Within r²SCAN+rVV10, the reaction Si-C + HBr → Si-Br + H-C of one molecule with one Si-C bond in amorphous organosilicate dielectric (SiCOH) with a CH2 bridge fraction of 0.25 (model composition Si32C16O48H32) (unreacted molecule next to one representative bond, d(Si–C) = 1.84 Å, attacked Si bound to 3 O + 1 C, leaving C to 2 H + 2 Si, angles to the bond at C = 110°, 110°, 110°) (remark: the glass is a bond-switching model) is found to have a distance from the attacked Si to the leaving C of 1.84 Å, a distance from the attacked Si to the molecule's Br of 5.98 Å, a distance from the molecule's Br to the transferred H of 1.45 Å and a distance from the leaving C to the transferred H of 4.92 Å.